Computed values

r²SCAN shifted to the HSE06 gap predicts that hexagonal nickel(II) sulfide has a calculated onset above band gap of 0.40 eV, an onset of direct absorption at 10 per μm of 2.64 eV, a direct absorption at 589 nm of 0.00 per μm and an efficiency of an ideal solar cell 0.5 μm thick by direct absorption of 9.2 %.